Simulation summary

| Compound | Space group | Case | Functional | Result |
|---|---|---|---|---|
| bare Cu(111) | - | surface Cu atom (bonded to 9 Cu, and to N of the adsorbate; 0.1 Å above the adsorbate-free surface's top heavy atom) beside intact adsorbed SiH2(NMe2)2, coverage 1.14 per nm² | r²SCAN on r²SCAN+rVV10 geometries | ground-state Bader charge of Cu 0.13 e; Cu Bader charge (core-hole state, incl. hole charge) 0.63 e |
| Cu2O | Pn-3m | Zn on Cu's site next to a vacancy of O, charge +1, atom: Cu with 1 O at 1.93 Å, 2 Cu at 2.42 to 2.43 Å and 1 Zn at 2.48 Å, 1.5 Å from the defect | r2SCAN | ground-state Bader charge of Cu 0.26 e; change in Cu Bader charge relative to the perfect crystal -0.29 e |